Simulation summary

| compound | symmetry | functional | remark | result |
|---|---|---|---|---|
| Nb3Bi | Pm-3n | PBEsol | - | DOS near E$_F$ (about ±0.4 eV) 0.677 states/eV per atom; G$_H$ 74.46 GPa; aggregate Young's modulus Y (VRH) 195.6 GPa; c$_{11}$ 311.1 GPa; c$_{12}$ 106.8 GPa; c$_{44}$ 60.14 GPa |
| HgPbTeSe | Pmm2 | SCAN | - | DOS near E$_F$ (about ±0.4 eV) 0.160 states/eV per atom |
| Ti$_2$S$_3$Te | Pmn2$_1$ | OFR2 | - | DOS near E$_F$ (about ±0.4 eV) 0.399 states/eV per atom |
| MgAl$_3$ | Fmmm | TM | - | DOS near E$_F$ (about ±0.4 eV) 0.385 states/eV per atom |
| HfV$_2$Al$_2$In$_2$ | Imm2 | HSE06 | - | DOS near E$_F$ (about ±0.4 eV) 0.379 states/eV per atom; G$_H$ 66.81 GPa; aggregate Young's modulus Y (VRH) 170.7 GPa; maximum zone-centre vibrational frequency of the computational cell 362.0 1/cm; mixing enthalpy with respect to I4/mmm HfV$_2$In$_4$ and I4/mmm HfV$_2$Al$_4$ 37.33 meV per atom; Poisson's ratio (Voigt–Reuss–Hill average) 0.278 |
| Ag$_4$Cu$_4$Bi$_3$Sb | P$\bar{4}$3m | PBEsol+D3(BJ) | - | DOS near E$_F$ (about ±0.4 eV) 0.367 states/eV per atom |
| Sc$_2$CoAl$_8$ | P4/mmm | OFR2 | - | DOS near E$_F$ (about ±0.4 eV) 0.332 states/eV per atom |
| FeRu$_3$Si$_4$ | Im$\bar{3}$m | r2SCAN | doubtful: the average over energy may be far from the value at the Fermi level itself, and can even change the other way | DOS near E$_F$ (about ±0.4 eV) 0.192 states/eV per atom |
| V$_2$NbRu | P4/mmm | AM05 | - | DOS near E$_F$ (about ±0.4 eV) 0.696 states/eV per atom |
| HfZr3Pd8 | Immm | PBEsol | - | DOS near E$_F$ (about ±0.4 eV) 0.557 states/eV per atom; maximum zone-centre vibrational frequency of the computational cell 197.5 1/cm; mixing enthalpy with respect to I4/mmm HfPd$_2$ and I4/mmm ZrPd$_2$ -0.027 meV per atom |
| Sc6In3PN2 | C2/m | PBEsol | - | DOS near E$_F$ (about ±0.4 eV) 0.461 states/eV per atom |
| CoWMo$_6$ | C2/m | PBEsol+SOC | not the ground state | DOS near E$_F$ (about ±0.4 eV) 0.863 states/eV per atom; largest local spin magnetic moment μ$_{spin}$ 1.417 μB; largest orbital moment magnitude on any atom 0.098 μB |